When TiSnO₄ (I4₁md) is calculated with r2SCAN+rVV10, the bulk modulus B is 224 GPa.
We ran an optimally tuned hybrid (PBE-based, with a spin-orbit correction) on AgPS (Pnma) and found that its calculated Eg^dir − Eg (optimally tuned hybrid) is 0.21 eV.
We ran linear response in r2SCAN on ZrNbC₂ (R-3m) (spin-orbit: if heavy) and found that its total EPC strength is 0.64.
We ran optB86b-vdW on InSiS₃ (R-3) and found that its formation enthalpy is -0.63 eV atom⁻¹.